DFT results

crystal; case; theory; remark; quadrupole coupling C_Q of ¹¹⁵In [MHz]; field-gradient asymmetry η
amorphous form of In2O3; "In atom (neighbours O at 2.12, 2.15, 2.18, 2.21 and 2.26 Å; H at 1.91 Å; nearest metal In at 3.23 Å; 1.91 Å from the defect) at an O vacancy holding one H (charge +1; as H on metal; the missing O was bonded to 4 In; nearest metals In at 1.9 Å, In at 2.2 Å, In at 2.3 Å, In at 2.5 Å and In at 3.7 Å)"; HSE06 on r²SCAN geometries; "such values missed their lab check, which had only other elements; a learned potential made the glass"; 107; 0.21